Computed values

compound	symmetry	observed	theory	remark	net moment [μB/atom]
zirconium phosphite (Zr(HPO3)2)	P-3	-	r2SCAN+rVV10	-	0.00
YbCuPb	P63/mmc	-	r2SCAN	-	0.00
TiTc2Ge	Fm-3m	-	r2SCAN	-	0.05
CuSeS8	C2	-	PBE	-	0.00
cesium tetrachloropalladate(II) (Cs2PdCl4)	Immm	-	HSEsol	-	0.00
TlZnGaO4	R3m	-	r2SCAN	-	0.00
Pa2AsSe	R-3m	-	r2SCAN	-	0.00
Li2CrMoS4	P2/m	-	r2SCAN	-	0.00
magnesium polonide (MgPo)	F-43m	-	r2SCAN	-	0.00
TaIrSb	Pnma	-	PBE	-	0.00
Na2PdC2	P-3m1	-	HSEsol	-	0.00
PbSO3	P21/m	-	PBE	-	0.00
Cu2TaPN4	I-4	-	r2SCAN+rVV10	-	0.00
Ag2FeI4	I-42m	-	r2SCAN+rVV10	-	0.00
LiMnCrF6	C2/c	LiMnCrF6 (phase not stated): saturation moment per atom 0.456 μB (4.2 K)	PBE	-	0.89
PdPt4Ga3	Pbam	-	PBE	-	0.00
AgYO2	R-3m	-	PBE	-	0.00
Cu3Ir4O12	Im-3	-	r2SCAN	the magnetic order is undecided	0.27
thorium tetraboride (ThB4)	P4/mbm	-	PBE	-	0.00
Hf3Zr3Al4	Cmmm	-	r2SCAN	-	0.00
LaMnSnH	P4/nmm	-	r2SCAN+rVV10	-	0.00
P2H4Cl2	C2/m	-	r2SCAN+D4	-	0.00
cesium tetrafluoroaluminate (CsAlF4)	I41/a	-	r2SCAN	-	0.00
CsMn2P2	I4/mmm	-	PBE	-	0.73